Computed values

| compound | symmetry | functional | result |
|---|---|---|---|
| ordered Ba0.5Sr0.5Y2O4 | Pmc21 | r2SCAN | m*h,b 2.6 mₑ; hole mass along the a-axis 3.5 mₑ; mh* (∥ c) 3.8 mₑ |
| Fe4Rh5Au | P4/mmm | r2SCAN | net magnetization 1.85 μ_B/atom |